Calculated properties

SrPdSi (P-6m2) was studied in DFT-HSE06, where its computed E_g equals 0.00 eV.
Within DFT-HSE06, KIn2AlCl6 (P-3m1) is found to have a computed E_g of 4.52 eV.
La2Au3Ga6 (P-62m) was studied in DFT-r2SCAN, where its computed E_g equals 0.00 eV.
Gd2H2I3Br (P3m1) was studied in DFT-HSE06, where its computed E_g equals 3.91 eV.
Within DFT-HSE06, Ba3PuRe2N8 (P-3m1) is found to have a computed E_g of 2.08 eV.
C18H19BrO2 (P2_1) was studied in r2SCAN+rVV10, where its computed E_g equals 2.83 eV.
Ca2GaBi2 (Cmc2_1) was studied in DFT-HSE06, where its computed E_g equals 0.00 eV.
Within DFT-HSE06, Cs3Y3PuO8 (R-3m) is found to have a computed E_g of 3.19 eV.
Within DFT-r2SCAN, VNiAl (Cmcm) is found to have a computed E_g of 0.00 eV.
GaC5NH5I3 (P-1) was studied in DFT-HSE06, where its computed E_g equals 3.87 eV.
Within DFT-HSE06, InVF6 (R-3) is found to have a computed E_g of 3.73 eV.
MnFeSi2O6 (C2/c) was studied in r2SCAN+U, where its computed E_g equals 3.04 eV.
Tl2PdBrCl3 (Amm2) was studied in DFT-HSE06, where its computed E_g equals 1.73 eV.
Within DFT-r2SCAN, Mg3Pd2Ag2 (C2/m) is found to have a computed E_g of 0.00 eV.
Within DFT-HSE06, CmAsS (P2_1/m) is found to have a computed E_g of 0.00 eV.
Within r2SCAN+rVV10, Cu2AlGeTe4 (I-42m) is found to have a computed E_g of 0.00 eV.
Within DFT-HSE06, Ni7Pt5 (P2) is found to have a computed E_g of 0.00 eV.
Within DFT-r2SCAN, NiAuBi (F-43m) is found to have a computed E_g of 0.00 eV.
Within DFT-r2SCAN, UNi5Si3 (Pnma) is found to have a computed E_g of 0.00 eV.
Within DFT-HSE06, Rb2BeGeO4 (Fddd) is found to have a computed E_g of 5.41 eV.
Na2TiGeS5 (Cmc2_1) was studied in DFT-HSE06, where its computed E_g equals 2.14 eV.
Within r2SCAN+rVV10, Mg2TeI2 (R-3m) is found to have a computed E_g of 2.14 eV.
RbCa2IO6 (Pnnm) was studied in DFT-HSE06, where its computed E_g equals 4.69 eV.
AcZnPuO6 (P312) was studied in DFT-r2SCAN, where its computed E_g equals 1.64 eV.
Na2CuP4O12 (C2/c) was studied in DFT-r2SCAN, where its computed E_g equals 1.88 eV.
Ca5Zn (P4/mmm) was studied in DFT-r2SCAN, where its computed E_g equals 0.00 eV.
Within DFT-HSE06, PtAgSb (F-43m) is found to have a computed E_g of 0.00 eV.
Within r2SCAN+rVV10, Na2AgBi (Cmcm) is found to have a computed E_g of 0.69 eV.
Within DFT-HSE06, FeSb2F12 (P-1) is found to have a computed E_g of 2.91 eV.
Within DFT-HSE06, Y2Mn3Sb3O14 (C2/m) is found to have a computed E_g of 2.81 eV.
Ho2Ni2Al (Immm) was studied in DFT-r2SCAN (remark: 4f levels left out), where its computed E_g equals 0.00 eV.
Within DFT-HSE06, RbNpCl6 (P-31c) is found to have a computed E_g of 2.70 eV.